{"compound": "amorphous mixed oxide of indium, gallium and zinc in the atomic proportions 2:1:1", "system": "O atom (bonded to 2 In and 1 Ga; to 2 In, 1 Ga and 1 Zn without the defect; 1.73 Å from the defect) at interstitial H (charge +1; as a hydroxyl; nearest metals Zn at 2.5 Å, Ga at 2.5 Å, In at 2.6 Å, Ga at 2.7 Å and In at 2.8 Å)", "method": "r2SCAN", "remark": "such values missed their lab check; a learned potential made the glass; the sign means little, as η is near 1", "nuclear quadrupole coupling constant C_Q of ¹⁷O [MHz]": 2.91, "quadrupolar asymmetry parameter ηQ": 0.91}
{"compound": "amorphous In-Ga-Zn oxide (In:Ga:Zn = 5:1:3)", "system": "O atom (bonded to 2 In and 2 Zn; 2.98 Å from the defect) at an O vacancy (charge 0; the missing O was bonded to 1 Ga and 2 Zn; nearest metals Ga at 1.6 Å, Zn at 1.7 Å, Zn at 1.8 Å, In at 3.0 Å and Ga at 3.4 Å)", "method": "HSE06 on r²SCAN geometries", "remark": "such values missed their lab check; a learned potential made the glass", "nuclear quadrupole coupling constant C_Q of ¹⁷O [MHz]": 2.59}
{"compound": "amorphous InGaZnO4 of low density (5.53 g/cm³)", "system": "O atom (bonded to 3 In and 1 Zn at 2.04 to 2.55 Å), defect-free, quenched sample 8", "method": "HSE06 on r²SCAN geometries", "remark": "such values missed their lab check; a learned potential made the glass", "nuclear quadrupole coupling constant C_Q of ¹⁷O [MHz]": 2.80}
{"compound": "amorphous mixed oxide of indium, gallium and zinc in the atomic proportions 1:1:2", "system": "O atom (bonded to 2 In and 2 Zn; 2.68 Å from the defect) at an O vacancy holding one H (charge +1; as H on metal; the missing O was bonded to 1 In and 3 Zn; nearest metals Zn at 1.8 Å, In at 2.1 Å, Zn at 2.3 Å, Zn at 2.5 Å and Zn at 3.6 Å)", "method": "LAK on r²SCAN geometries", "remark": "such values missed their lab check; a learned potential made the glass", "nuclear quadrupole coupling constant C_Q of ¹⁷O [MHz]": 2.11}
{"compound": "amorphous In-Ga-Zn oxide (In:Ga:Zn = 10:1:1)", "system": "O atom (bonded to 3 In; 3.78 Å from the defect) at an O vacancy (charge +2; the missing O was bonded to 3 In; nearest metals In at 2.4 Å, In at 2.6 Å, In at 2.9 Å, In at 2.9 Å and Zn at 3.2 Å)", "method": "r2SCAN", "remark": "such values missed their lab check; a learned potential made the glass", "nuclear quadrupole coupling constant C_Q of ¹⁷O [MHz]": 5.19, "quadrupolar asymmetry parameter ηQ": 0.08}
{"compound": "amorphous In-Ga-O with In:Ga = 3:1", "system": "O atom (bonded to 3 In; to 4 In without the defect; 3.57 Å from the defect) at interstitial H (charge -1; as a hydroxyl; nearest metals In at 2.4 Å, In at 2.5 Å, In at 2.6 Å, Ga at 2.9 Å and In at 2.9 Å)", "method": "r2SCAN", "remark": "such values missed their lab check; a learned potential made the glass; it may ionize in a larger cell; metals trap two of the electrons, and in HSE06 such forms are almost never as stable as charge +1", "nuclear quadrupole coupling constant C_Q of ¹⁷O [MHz]": 5.18, "quadrupolar asymmetry parameter ηQ": 0.37}
{"compound": "amorphous mixed oxide of indium, gallium and zinc in the atomic proportions 4:1:1", "system": "O atom (bonded to 4 In; 2.94 Å from the defect) at an O vacancy holding one H (charge +1; as H on metal; the missing O was bonded to 2 In and 1 Ga; nearest metals In at 2.0 Å, In at 2.2 Å, Ga at 2.9 Å, In at 3.3 Å and In at 3.9 Å)", "method": "r2SCAN", "remark": "such values missed their lab check; a learned potential made the glass; includes a lasting rearrangement of the glass", "nuclear quadrupole coupling constant C_Q of ¹⁷O [MHz]": -2.02, "quadrupolar asymmetry parameter ηQ": 0.80}
{"compound": "glassy Ga₂O₃", "system": "O atom (bonded to 3 Ga; 2.76 Å from the defect) at an O vacancy holding one H (charge +1; as H on metal; the missing O was bonded to 4 Ga; nearest metals Ga at 1.8 Å, Ga at 2.1 Å, Ga at 2.2 Å, Ga at 2.3 Å and Ga at 3.4 Å)", "method": "LAK on r²SCAN geometries", "remark": "such values missed their lab check; a learned potential made the glass", "nuclear quadrupole coupling constant C_Q of ¹⁷O [MHz]": 3.67}
{"compound": "amorphous In-Zn-O with In:Zn = 1:3", "system": "O atom (bonded to 1 In and 3 Zn; 1.91 Å from the defect) at interstitial H (charge -1; as a hydroxyl; nearest metals Zn at 2.4 Å, Zn at 2.5 Å, Zn at 2.6 Å, Zn at 2.6 Å and Zn at 2.7 Å)", "method": "HSE06 on r²SCAN geometries", "remark": "such values missed their lab check; a learned potential made the glass; it may ionize in a larger cell; metals trap two of the electrons, and in HSE06 such forms are almost never as stable as charge +1", "nuclear quadrupole coupling constant C_Q of ¹⁷O [MHz]": 2.08}
{"compound": "amorphous mixed oxide of indium, gallium and zinc in the atomic proportions 4:2:3", "system": "O atom (bonded to 1 In, 1 Ga and 1 Zn; 1.67 Å from the defect) at interstitial H (charge -1; as a hydroxyl; nearest metals Ga at 2.4 Å, Zn at 2.6 Å, Zn at 2.8 Å, In at 2.9 Å and Ga at 3.0 Å)", "method": "HSE06 on r²SCAN geometries", "remark": "such values missed their lab check; a learned potential made the glass; metals trap two of the electrons, and in HSE06 such forms are almost never as stable as charge +1", "nuclear quadrupole coupling constant C_Q of ¹⁷O [MHz]": 4.37}
{"compound": "amorphous mixed oxide of indium, gallium and zinc in the atomic proportions 5:1:6", "system": "O atom (neighbours Ga at 1.82 Å (which has 4 O), Zn at 1.90 Å (4 O), In at 2.16 Å (5 O); 2.71 Å from the defect) at interstitial H (charge -1; as H on metal; nearest metals Zn at 1.7 Å, Zn at 1.7 Å, Ga at 2.8 Å, Zn at 3.0 Å and In at 3.1 Å)", "method": "LAK on r²SCAN geometries", "remark": "such values missed their lab check; a learned potential made the glass; usually not the lowest form at this charge", "nuclear quadrupole coupling constant C_Q of ¹⁷O [MHz]": -4.54, "quadrupolar asymmetry parameter ηQ": 0.81}
{"compound": "amorphous In-Ga-O with In:Ga = 1:1", "system": "O atom (bonded to 1 In and 2 Ga; to 1 In and 3 Ga without the defect; 2.10 Å from the defect) at an O vacancy (charge +2; the missing O was bonded to 3 In and 1 Ga; nearest metals In at 2.2 Å, Ga at 2.3 Å, In at 2.5 Å, In at 2.6 Å and Ga at 3.8 Å)", "method": "r2SCAN", "remark": "such values missed their lab check; a learned potential made the glass", "nuclear quadrupole coupling constant C_Q of ¹⁷O [MHz]": 5.02, "quadrupolar asymmetry parameter ηQ": 0.66}
{"compound": "amorphous In-Zn-O with In:Zn = 5:1", "system": "O atom (bonded to 3 In and 1 Zn at 2.10 to 2.46 Å), quenched sample no. 2, free of defects", "method": "r2SCAN", "remark": "such values missed their lab check; a learned potential made the glass", "nuclear quadrupole coupling constant C_Q of ¹⁷O [MHz]": 2.42, "quadrupolar asymmetry parameter ηQ": 0.36}
{"compound": "amorphous Ga-Zn-O with Ga:Zn = 1:5", "system": "O atom (bonded to 4 Zn; 3.20 Å from the defect) at an O vacancy (charge +2; the missing O was bonded to 1 Ga and 3 Zn; nearest metals Zn at 2.3 Å, Zn at 2.4 Å, Ga at 2.7 Å, Zn at 2.7 Å and Zn at 3.2 Å)", "method": "LAK on r²SCAN geometries", "remark": "such values missed their lab check; a learned potential made the glass", "nuclear quadrupole coupling constant C_Q of ¹⁷O [MHz]": 2.68}
{"compound": "amorphous Ga-Zn oxide (Ga:Zn = 5:1)", "system": "O atom (bonded to 2 Ga and 1 Zn at 1.86 to 1.99 Å), defect-free, quenched sample 2", "method": "HSE06 on r²SCAN geometries", "remark": "such values missed their lab check; a learned potential made the glass", "nuclear quadrupole coupling constant C_Q of ¹⁷O [MHz]": 5.77}
{"compound": "amorphous mixed oxide of indium, gallium and zinc in the atomic proportions 1:4:1", "system": "O atom (bonded to 1 In and 2 Ga; 3.59 Å from the defect) at an O vacancy (charge +2; the missing O was bonded to 3 Ga; nearest metals Ga at 1.8 Å, Ga at 2.1 Å, Ga at 2.3 Å, In at 2.8 Å and Ga at 3.3 Å)", "method": "HSE06 on r²SCAN geometries", "remark": "such values missed their lab check; a learned potential made the glass; includes a lasting rearrangement of the glass", "nuclear quadrupole coupling constant C_Q of ¹⁷O [MHz]": 5.53}
{"compound": "amorphous mixed oxide of indium, gallium and zinc in the atomic proportions 2:1:3", "system": "O atom (bonded to 3 In and 1 Zn; 3.59 Å from the defect) at interstitial H (charge -1; as H on metal; nearest metals Ga at 1.6 Å, Ga at 2.0 Å, Zn at 2.6 Å, Zn at 3.1 Å and In at 3.3 Å)", "method": "HSE06 on r²SCAN geometries", "remark": "such values missed their lab check; a learned potential made the glass; usually not the lowest form at this charge", "nuclear quadrupole coupling constant C_Q of ¹⁷O [MHz]": 4.38}
{"compound": "amorphous mixed oxide of indium, gallium and zinc in the atomic proportions 1:1:4", "system": "O atom (bonded to 1 In, 1 Ga and 1 Zn; 2.96 Å from the defect) at an O vacancy holding one H (charge -1; as H on metal; the missing O was bonded to 1 Ga and 3 Zn; nearest metals Ga at 1.7 Å, Zn at 2.0 Å, Zn at 2.5 Å, Zn at 2.6 Å and Zn at 3.3 Å)", "method": "HSE06 on r²SCAN geometries", "remark": "such values missed their lab check; a learned potential made the glass; it may ionize in a larger cell; metals trap two of the electrons, and in HSE06 such forms are almost never as stable as charge +1; includes a lasting rearrangement of the glass", "nuclear quadrupole coupling constant C_Q of ¹⁷O [MHz]": 5.22}
{"compound": "amorphous mixed oxide of indium, gallium and zinc in the atomic proportions 3:1:1", "system": "O atom (bonded to 2 In and 2 Zn at 2.00 to 2.21 Å), quenched sample no. 2, free of defects", "method": "r²SCAN with semicore states", "remark": "such values missed their lab check; a learned potential made the glass; the sign means little, as η is near 1", "nuclear quadrupole coupling constant C_Q of ¹⁷O [MHz]": -2.13}
{"compound": "amorphous mixed oxide of indium, gallium and zinc in the atomic proportions 1:3:6", "system": "O atom (bonded to 1 In, 1 Ga and 1 Zn; 2.83 Å from the defect) at an O vacancy (charge 0; the missing O was bonded to 1 Ga and 2 Zn; nearest metals Zn at 1.6 Å, Ga at 1.6 Å, Zn at 2.2 Å, Zn at 2.6 Å and Ga at 3.3 Å)", "method": "LAK on r²SCAN geometries", "remark": "such values missed their lab check; a learned potential made the glass", "nuclear quadrupole coupling constant C_Q of ¹⁷O [MHz]": 4.32}
{"compound": "amorphous mixed oxide of indium, gallium and zinc in the atomic proportions 1:2:1", "system": "O atom (bonded to 2 In and 1 Ga; 3.62 Å from the defect) at an O vacancy holding one H (charge +1; as H on metal; the missing O was bonded to 2 In and 1 Ga; nearest metals In at 2.0 Å, In at 2.1 Å, Ga at 3.0 Å, In at 3.3 Å and Zn at 3.3 Å)", "method": "r2SCAN", "remark": "such values missed their lab check; a learned potential made the glass", "nuclear quadrupole coupling constant C_Q of ¹⁷O [MHz]": 4.87, "quadrupolar asymmetry parameter ηQ": 0.25}
{"compound": "amorphous mixed oxide of indium, gallium and zinc in the atomic proportions 3:1:2", "system": "O atom (bonded to 2 In, 1 Ga and 1 Zn; 3.76 Å from the defect) at interstitial H (charge +1; as a hydroxyl; nearest metals In at 2.4 Å, In at 2.6 Å, In at 2.8 Å, In at 2.9 Å and In at 3.4 Å)", "method": "r2SCAN", "remark": "such values missed their lab check; a learned potential made the glass; the sign means little, as η is near 1", "nuclear quadrupole coupling constant C_Q of ¹⁷O [MHz]": -1.21, "quadrupolar asymmetry parameter ηQ": 0.94}
{"compound": "amorphous In-Ga-O with In:Ga = 2:1", "system": "O atom (bonded to 1 In and 2 Ga at 1.87 to 2.24 Å), quenched sample no. 1, free of defects", "method": "r2SCAN", "remark": "such values missed their lab check; a learned potential made the glass", "nuclear quadrupole coupling constant C_Q of ¹⁷O [MHz]": 2.57, "quadrupolar asymmetry parameter ηQ": 0.60}
{"compound": "amorphous In-Ga-Zn oxide (In:Ga:Zn = 1:3:2)", "system": "O atom (bonded to 1 In, 1 Ga and 2 Zn at 1.89 to 2.24 Å), defect-free, quenched sample 3", "method": "r²SCAN with semicore states", "remark": "such values missed their lab check; a learned potential made the glass", "nuclear quadrupole coupling constant C_Q of ¹⁷O [MHz]": -2.37}
{"compound": "amorphous Ga-Zn oxide (Ga:Zn = 1:2)", "system": "O atom (bonded to 4 Zn; 3.12 Å from the defect) at interstitial H (charge -1; as a hydroxyl; nearest metals Ga at 2.3 Å, Ga at 2.5 Å, Ga at 2.6 Å, Zn at 3.1 Å and Zn at 3.1 Å)", "method": "r2SCAN", "remark": "such values missed their lab check; a learned potential made the glass; metals trap two of the electrons, and in HSE06 such forms are almost never as stable as charge +1", "nuclear quadrupole coupling constant C_Q of ¹⁷O [MHz]": 4.78, "quadrupolar asymmetry parameter ηQ": 0.27}
{"compound": "amorphous In-Ga-O with In:Ga = 1:2", "system": "O atom (bonded to 2 In and 1 Ga; 3.18 Å from the defect) at an O vacancy holding one H (charge +1; as H on metal; the missing O was bonded to 4 In; nearest metals In at 2.1 Å, In at 2.2 Å, In at 2.3 Å, Ga at 3.3 Å and In at 3.6 Å)", "method": "r2SCAN", "remark": "such values missed their lab check; a learned potential made the glass", "nuclear quadrupole coupling constant C_Q of ¹⁷O [MHz]": 4.93, "quadrupolar asymmetry parameter ηQ": 0.52}
{"compound": "amorphous mixed oxide of indium, gallium and zinc in the atomic proportions 2:2:1", "system": "O atom (bonded to 2 In and 1 Ga; 2.67 Å from the defect) at interstitial H (charge -1; as H on metal; nearest metals Ga at 1.5 Å, Ga at 2.5 Å, In at 2.6 Å, In at 3.0 Å and In at 3.1 Å)", "method": "HSE06 on r²SCAN geometries", "remark": "such values missed their lab check; a learned potential made the glass; usually not the lowest form at this charge; includes a lasting rearrangement of the glass", "nuclear quadrupole coupling constant C_Q of ¹⁷O [MHz]": 5.04}
{"compound": "amorphous In2O3", "system": "O atom (bonded to 4 In; 3.69 Å from the defect) at an O vacancy (charge 0; the missing O was bonded to 3 In; nearest metals In at 1.5 Å, In at 1.8 Å, In at 3.0 Å, In at 3.6 Å and In at 3.7 Å)", "method": "r2SCAN", "remark": "such values missed their lab check; a learned potential made the glass; the sign means little, as η is near 1", "nuclear quadrupole coupling constant C_Q of ¹⁷O [MHz]": 3.16, "quadrupolar asymmetry parameter ηQ": 0.96}
{"compound": "amorphous Ga-Zn-O with Ga:Zn = 1:1", "system": "O atom (bonded to 2 Ga and 1 Zn at 1.84 to 1.89 Å), quenched sample no. 1, free of defects", "method": "r2SCAN", "remark": "such values missed their lab check; a learned potential made the glass", "nuclear quadrupole coupling constant C_Q of ¹⁷O [MHz]": 5.86, "quadrupolar asymmetry parameter ηQ": 0.20}
{"compound": "amorphous In-Ga-Zn oxide (In:Ga:Zn = 2:1:2)", "system": "O atom (bonded to 2 In and 1 Ga; 3.51 Å from the defect) at interstitial H (charge +1; as a hydroxyl; nearest metals Ga at 2.3 Å, Ga at 2.5 Å, Zn at 2.7 Å, Ga at 3.3 Å and In at 3.3 Å)", "method": "LAK on r²SCAN geometries", "remark": "such values missed their lab check; a learned potential made the glass; includes a lasting rearrangement of the glass", "nuclear quadrupole coupling constant C_Q of ¹⁷O [MHz]": 4.60}
{"compound": "amorphous In-Zn-O with In:Zn = 1:2", "system": "O atom (bonded to 2 In and 1 Zn at 2.04 to 2.09 Å), quenched sample no. 1, free of defects", "method": "LAK on r²SCAN geometries", "remark": "such values missed their lab check; a learned potential made the glass", "nuclear quadrupole coupling constant C_Q of ¹⁷O [MHz]": 4.20}